DFT results

Crystal  Case  Functional  Remark  Midgap formation energy [eV]  Thermodynamically stable charge state at EF = E_VBM + Eg/2 [e]
zircon-type ZrSiO₄  Gd incorporated on the Si sublattice (GdSi), with the pure elements as reservoirs  rev-vdW-DF2 with HSE06 band edges  not converged with the cell's size; the guest's 4f shell is frozen; not checked against measurements  3.43  -1